According to r2SCAN, Zr₄NiAu [P4/mcc] has a width of the hyperbolic region of 0.00 eV and a mean interband ε″ (800–2500 nm) of 63.

At the r2SCAN level, Ca₄RhZn₃ [Pmm2] shows a width of the hyperbolic region of 0.00 eV and a mean interband ε″ (800–2500 nm) of 33.